Simulation summary

CdIn2O4 (space group I41/amd), Bi substituting for Cd, 1 in 4 / r2SCAN+D3(BJ)-ATM / ΔE$_{sub}$: 1.56 eV
ordered Cs$_{0.6}$Rb$_{0.4}$I, (100)-oriented slab, about 8 Å thick ({211} on the underlying cubic axes), with Na for the outermost Cs / GGA-PBEsol / conduction band minimum below the vacuum level: 2.11 eV